First-principles data

amorphous SiO2 with 4.1 Si-CH3 per nm², etch step (*O)2Si(CH3)2 + H2O(g) → (*O)2Si(CH3)(OH) + CH4(g) (H2O replacing CH3), at the Si that starts bonded to O at 1.64, O at 1.65, C at 1.84 and C at 1.85 Å, whose 1.85 Å bond breaks, 1.45 nm² cell; transition-state theory on HSE06-D3(BJ)//r2SCAN+rVV10 with a CCSD(T) cluster correction (remark: r2SCAN+rVV10 missed its lab check on barriers; may include the release of crowding strain; one patch of a glass that a learned potential made; one site of one small amorphous model); log10 of the rate constant of crossing the barrier in s⁻¹ (from the adsorbed state, 25 °C) -30.0; log10 of the rate constant of crossing the barrier in s⁻¹ (from the adsorbed state, 250 °C) -12.4; log10 of the rate constant of crossing the barrier in s⁻¹ (from the adsorbed state, 600 °C) -3.1